Calculated properties

Task: estimate the GGA-PBEsol result for Nb2Pd (Fmmm, no. 69) (+1% (100) biaxial strain).
Answer: volume per atom 16.5 Å^3/atom